Computed values

| Formula | Symmetry | Method | Result |
|---|---|---|---|
| Mn₂Ba₂OSe₂F₂ | I4/mmm, tetragonal | HSE06 hybrid DFT | theoretical band gap 2.66 eV |
| Ag₂Cl₁₃ | P-1, triclinic | r²SCAN+rVV10 | field gradient Vzz (Ag) -5.51 ×10²¹ V/m²; field gradient's asymmetry (Ag) 0.39 |
| La3TiN4 | Pmn21 | r2SCAN meta-GGA | electrons per atom (filled shells, La 5d) 1.5; band centre from the Fermi level (filled shells, La 5d) -3.56 eV; electrons per atom (filled shells, La 4f) 0.2; band centre from the Fermi level (filled shells, La 4f) -3.03 eV; electrons per atom (filled shells, Ti 3d) 2.2; band centre from the Fermi level (filled shells, Ti 3d) -3.89 eV |
| WZnF₆ | R-3, rhombohedral | r²SCAN+U | effective density of valence states at 300 K 1.5e+21 per cm³; distance to the next valence band of its spin 0.00 eV; distance to the valence top of the other spin 2.95 eV |
| CeHSe | P63/mmc | r2SCAN meta-GGA | mean Bader charge (Ce) 1.80 e; mean Bader charge (H) -0.60 e; mean Bader charge (Se) -1.20 e |
| BaSiN2 | Pnma | r2SCAN meta-GGA | electron mass (along a) 0.57 m_e; electron mass (along c) 1.4 m_e; electron mass (along b) 2.2 m_e |
| EuIr3Ge7 | R-3c | r2SCAN meta-GGA | mean Bader basin volume (Eu) 17.1 Å³; mean Bader basin volume (Ir) 20.7 Å³; mean Bader basin volume (Ge) 15.5 Å³ |
| AuPtRhSc | Pmmm, orthorhombic | r2SCAN meta-GGA | plasma frequency 4.23 eV; rms Fermi velocity 3.80 ×10⁵ m/s; resistivity times mean free path 11.5 ×10⁻¹⁶ Ω m²; lowest plasma frequency 3.99 eV; highest plasma frequency 4.68 eV; resistivity times mean free path along best axis 9.54 ×10⁻¹⁶ Ω m² |
| Ga₃In₂Ba₃ | P6₃/mmc, hexagonal | r2SCAN meta-GGA | states at the Fermi level 0.40 per eV per atom |
| CoB | I4₁/amd, tetragonal | r2SCAN meta-GGA | plasma frequency 3.18 eV; rms Fermi velocity 2.80 ×10⁵ m/s; resistivity times mean free path 14.5 ×10⁻¹⁶ Ω m²; lowest plasma frequency 2.18 eV; highest plasma frequency 3.58 eV; resistivity times mean free path along best axis 11.5 ×10⁻¹⁶ Ω m² |
| CuP₂O₆ | C2/c, monoclinic | r2SCAN meta-GGA | nearest neighbours (P–O) 1.49 Å; nearest neighbours (Cu–O) 1.91 Å |
| WIrCsO₆ | Imma, orthorhombic | r2SCAN meta-GGA | sizes of spin moments (with spin-orbit coupling, Ir) 0.51 μB |
| YCa₃ | P4/nmm, tetragonal | r2SCAN meta-GGA | volume 40.4 Å³ per atom |
| AuBaS₆ | P-1, triclinic | r²SCAN+rVV10 shifted to the HSE06 gap | refractive index at long wavelengths 3.81; electronic permittivity 14.5; refractive index at 589 nm 2.65; birefringence at long wavelengths 1.795; birefringence at 589 nm 0.654; onset of direct absorption at 1 per μm 0.84 eV |
| Co₃NiTe₈ | R-3m, rhombohedral | r²SCAN+rVV10 | shear modulus 14.4 GPa; Young's modulus 39.0 GPa; Poisson ratio 0.36; density 7.37 g/cm³; hydrostatic bulk modulus 42.3 GPa; universal anisotropy index 7.9 |
| Al₂Cu₃Pt₃ | Pmmm, orthorhombic | r2SCAN meta-GGA | states at the Fermi level per eV per atom of its element (Pt 5d) 0.17; states at the Fermi level per eV per atom of its element (Cu 3d) 0.12; states at the Fermi level per eV per atom of its element (Al 3p) 0.27 |